First-principles data

We ran r2SCAN molecular dynamics on one impact of a neutral 25 eV H atom on uncovered (-111) face of HfO2 in the monoclinic phase (incident along the normal, aimed at a point 0.1 Å from the highest Hf atom, on a line that passes 1.69 Å from O at the top and 0.10 Å from Hf 0.9 Å below the top, slab at 0 K, depths below the host's highest atom, negative above it) (remark: one trajectory, not a mean) and found that its gain in potential energy (at 0.1 fs) is -0.03 eV, its gain in potential energy (at 1 fs) is -0.08 eV, its gain in potential energy (at 1.9 fs) is -0.19 eV, its gain in potential energy (at 2.9 fs) is 0.10 eV, its gain in potential energy (at 3.8 fs) is 6.00 eV and its gain in potential energy (at 4.7 fs) is 24.40 eV.
We ran PBE0-D3(BJ)/SMD//B3LYP-D4 on Ge-Ge bond cleavage by F⁻ in the germanium cluster model GeH(GeH3)F-GeH3 in water (3 extra explicit H2O, [etchant] = 1 M, associative pathway) (remark: this method missed its lab check; a structure keeps a stray imaginary mode) and found that its Gibbs energy of the second intermediate relative to the separated reactants (with the bond broken and a new group on the center, 25 °C) is 127.5 kJ/mol.
We ran DFT-HSE06 on chromium on the yttrium site in yttrium aluminum nitride (YAl3N4) in No. 8 (ordered alloy) and found that its distance from the Cr atom to its nearest neighbour, N (charge -1) is 2.05 Å and its displacement of the Cr atom from the lattice site (charge -1) is 0.09 Å.
When the reaction RuCpEt(CO)2 → Ru(C5H5)(CO)2* + Et* (RuCpEt(CO)2 = dicarbonyl(cyclopentadienyl)(ethyl)ruthenium) on bare W(110) slab (lateral cell area 1.13 nm², under 10 Pa of gas) is calculated with transition-state theory on r2SCAN+rVV10 (remark: this method missed its lab check on sticking probabilities; with estimated vibrations), the log10 of the net rate per site in s⁻¹, ignoring competing reactions (150 °C) is 4.2, the log10 of the net rate per site in s⁻¹, ignoring competing reactions (250 °C) is 4.2, the log10 of the net rate per site in s⁻¹, ignoring competing reactions (350 °C) is 4.1 and the log10 of the net rate per site in s⁻¹, ignoring competing reactions (450 °C) is 4.1.
When heavily Zr-doped ZnO (P6₃mc) at a doping level of 5.9×10²⁰ cm⁻³ (1.39% of Zn replaced) (periodic dopants in the neutral charge state, lattice vectors of the r2SCAN-relaxed undoped host, spin-orbit effects omitted) is calculated with LAK on r2SCAN geometries (remark: the same calculation in HSE06 missed its lab check), the optical effective mass along c (undoped host with as many electrons in rigid bands) is 0.458 m_e and the optical effective mass perpendicular to c (undoped host with as many electrons in rigid bands) is 0.475 m_e.
We ran ωB97M(2)//PBE0-D3(BJ) on the gas-phase reaction ZrCl3(NHEt) → ZrCl3(NH2) + C2H4 (remark: not checked against measurements) and found that its reaction enthalpy at 298 K is 79.0 kJ/mol.
When CNH2* → NH2* + C* on Ni(111) is calculated with optB88-vdW//rev-vdW-DF2 (remark: not checked against measurements), the reaction energy (each species adsorbed separately) is 0.63 eV.
When a C atom (in C5H8O2; bonded to O and 3 C; C-O 1.42 Å, C-C 1.49 to 1.52 Å) of reacted acetylacetone (enol) (turned into C6H11O2 (with CH3 from the slab, on Si)) on amorphous SiO2 with 4.1 Si-CH3 per nm² (coverage 0.69 per nm²) is calculated with r2SCAN ΔSCF on r2SCAN+rVV10 geometries (remark: not checked against measurements; one small patch, and a learned potential made the glass; other products may be lower), the core-level C 1s binding-energy shift (relative to C bonded to O and 2 C in gaseous Hacac, 1.31, 1.38 and 1.49 Å from its heavy neighbours) is -1.51 eV, the initial-state part of the C 1s shift (relative to C bonded to O and 2 C in gaseous Hacac, 1.31, 1.38 and 1.49 Å from its heavy neighbours) is -0.80 eV and the final-state (screening) part of the C 1s shift (relative to C bonded to O and 2 C in gaseous Hacac, 1.31, 1.38 and 1.49 Å from its heavy neighbours) is -0.71 eV.
We ran harmonic transition-state theory on rev-vdW-DF2 on scission of Ti(C2H5)Cl3* into Ti(C2H4)Cl3* and H* on γ-TiAl(110) terminated by Al (remark: this method missed its lab check on barriers; further bonds break past the saddle) and found that its log10 of the forward rate constant in s⁻¹ (200 °C) is 4.6, its log10 of the forward rate constant in s⁻¹ (300 °C) is 6.1, its log10 of the forward rate constant in s⁻¹ (400 °C) is 7.2 and its log10 of the backward rate constant in s⁻¹ (300 °C, per site at unit coverages) is 6.2.
We ran PBEsol + transition-state theory with r2SCAN vibrations on Rh on Si's site paired with one Si vacancy in RhSi in P213 (remark: the same calculation in r2SCAN missed its lab check on diffusion in compounds) and found that its log10 of the defect's own diffusion coefficient in cm²/s at 300 °C is -11.7.
We ran rev-vdW-DF2 on the reaction CH3C(C)(CH3)NH2* → CH3C(C)CH3* + NH2* on Mo(110) (remark: this method missed its lab check) and found that its activation barrier from the adsorbed reactant is 0.64 eV.
When the recoil ejection of F from the surface of dimerized Si(100) (2×1) carrying 1.7 F atoms/nm² on former OH sites of an adlayer of one OH and one H per dimer, with all OH lined up on one side of the row (single trajectory, F bonded to 1 surface Si atom and 0.66 Å lower than the highest atom, given 6.878 eV of kinetic energy along the outward normal, 1.18 nm² supercell, T = 0 K) is calculated with r2SCAN molecular dynamics, the magnetic moment within the F's atomic spheres (at 6.72 fs) is 0.00 μB, the magnetic moment within the F's atomic spheres (at 14.71 fs) is 0.00 μB, the magnetic moment within the F's atomic spheres (at 23.7 fs) is 0.00 μB, the magnetic moment within the F's atomic spheres (at 34.2 fs) is 0.40 μB, the magnetic moment within the F's atomic spheres (at 47.7 fs) is 0.47 μB and the magnetic moment within the F's atomic spheres (at 62.7 fs) is 0.50 μB.
We ran HSE06 on r2SCAN geometries on an O atom (bonded to 2 In and 1 Ga; 1.74 Å from the defect) at an O vacancy holding two H (charge +2; as one H on metal and a hydroxyl; the missing O was bonded to 3 In; nearest metals In at 2.0 Å, In at 2.2 Å, In at 2.2 Å, Ga at 3.0 Å and Zn at 3.1 Å) in amorphous In-Ga-Zn oxide (In:Ga:Zn = 4:2:3) (remark: such values missed their lab check; a learned potential made the glass) and found that its quadrupole coupling C_Q of ¹⁷O is 4.28 MHz.
When wurtzite AlN doped with B (16.7% of all cation sites), with the dopants restricted to alternating c-planes (Al40B8N48 cell relaxed to zero stress, spatially uniform P reversal passing through the layered hexagonal configuration) is calculated with HSE06 on r2SCAN+rVV10 geometries (remark: not checked against measurements), the switching barrier is 315.6 meV per formula unit.
When interstitial H in amorphous In-Zn oxide (In:Zn = 1:5) (mean over sites) is calculated with DFT-r2SCAN (remark: a learned potential made the glass; not checked against measurements; the RPA puts such levels lower in energy; some of its traps are shallow in r2SCAN, and may ionise in a larger cell), the transition level below conduction band (+1/-1) is -1.02 eV and the transition level below conduction band (+1/-1, after any downhill hop at each charge) is -1.02 eV.
When MoF6 adsorbed on the clean C54 TiSi2(001) surface (coverage 0.64 per nm², reacted: split into MoF4 (on Si and Ti) and 2 × F (on Ti), 2 Mo-F bonds opened) is calculated with r2SCAN+rVV10 (remark: not checked against measurements; the thin slab distorts; the surface is metastable, as it has a lower form; other products may be lower), the reactive adsorption energy from the gas (negative if exothermic) is -7.18 eV.
We ran scalar-relativistic r2SCAN on the nickel–rhenium neutral-atom pair in isolation (lowest-energy electronic solution found) and found that its highest occupied orbital energy (0.35 Å apart) is -5.50 eV, its highest occupied orbital energy (0.4 Å apart) is -4.98 eV, its highest occupied orbital energy (0.45 Å apart) is -4.51 eV, its highest occupied orbital energy (0.5 Å apart) is -4.86 eV, its highest occupied orbital energy (0.6 Å apart) is -4.51 eV and its highest occupied orbital energy (0.7 Å apart) is -5.10 eV.
We ran rev-vdW-DF2 on cyclo[C(CHC)CCCHCH] adsorbed on Rh(211) (remark: this method missed its lab check) and found that its formation energy (against CH4(g) and H2(g)) is 7.23 eV.
We ran DFT-r2SCAN on an O atom (bonded to 4 In; 3.31 Å from the defect) at interstitial H (charge -1; as a hydroxyl; nearest metals In at 2.6 Å, In at 2.6 Å, In at 2.6 Å, In at 2.7 Å and In at 3.4 Å) in a-InGaZnO (In:Ga:Zn = 10:1:1) (remark: such values missed their lab check; a learned potential made the glass; it may ionize in a larger cell; metals trap two of the electrons, and in HSE06 such forms are almost never as stable as charge +1) and found that its quadrupole coupling C_Q of ¹⁷O is 2.43 MHz and its field-gradient asymmetry η is 0.54.
We ran binary-encounter-Bethe (BEB) theory on Hartree-Fock orbitals with an ωB97M-V threshold on gaseous InMe(OSiMe3) (name: methyl(trimethylsiloxo)indium) (remark: not checked against measurements) and found that its peak total electron-impact ionization cross section is 20.2 Å² and its electron energy at the peak of the ionization cross section is 75 eV.
When the reaction SiHF2* → SiF2* + H* on Si-terminated NiSi2(111) is calculated with r2SCAN+rVV10//rev-vdW-DF2 (remark: the same calculation in rev-vdW-DF2 missed its lab check), the activation barrier from the adsorbed reactant is 0.91 eV.
When wurtzite MgO with 8 Be for Mg in 16 formula units (lowest arrangement found, stress-free) is calculated with DFT-PBEsol (remark: not checked against measurements; the rock-salt cell is probably only metastable; the rock-salt cell is far from its ideal form; the wurtzite cell's phonons weren't tested), the energy relative to the rock-salt phase is -247.9 meV per formula unit.
When polar orthorhombic ZrO2 (space group 29) with cation-site Er at 6.25% and compensating O vacancies on 1.56% of the O sublattice (cell relaxed to zero stress, single Zr30Er2O63 SQS, lowest-energy polarization inversion path found with no imposed uniformity, 32 f.u.) is calculated with r2SCAN+rVV10 (remark: 4f levels left out), the volume per cation site (at the transition state) is 34.19 Å³ and the theoretical band gap (at the transition state) is 4.2 eV.
When the bond scission of adsorbed Co(CH2CHCH2)(CO) that gives Co(CO)* and CH2CHCH2* on the Si-terminated (111) surface of CoSi2 is calculated with RPBE//rev-vdW-DF2 (remark: this method puts whole depositions too far uphill), the reaction energy (each species adsorbed separately) is -0.46 eV.